DFT results

formula; symmetry; system; method; result
Ti2AlN; P63/mmc; In migration by the interstitial mechanism; r²SCAN; "μ(In) in the lowest-energy state 0 μB; ΔV_rel (ground state) 17.2 Å3; shortest In-Ti distance in the lowest-energy state 2.84 Å; shortest In-Al distance in the lowest-energy state 3.00 Å"
vanadium aluminum carbide; P63/mmc; In_{i} diffusion; r²SCAN; "μ(In) in the lowest-energy state 0 μB; ΔV_rel (ground state) 21.5 Å3; shortest In-V distance in the lowest-energy state 2.74 Å; shortest In-Al distance in the lowest-energy state 2.91 Å"
ZrB2; P6/mmm; added In atom, having taken the site of one B, which it pushed off; r²SCAN; "In magnetic moment 0 μB; Ω_rel 31.6 Å3; nearest In–B separation 2.12 Å; nearest In–Zr separation 2.68 Å"